C30H24Cl2CuN4O2 (P-1); HSE06; calculated energy gap 2.5 eV
Cs$_2$PbCl$_4$ (I4/mmm); r2SCAN+rVV10; cell volume per atom 38 Å³ per atom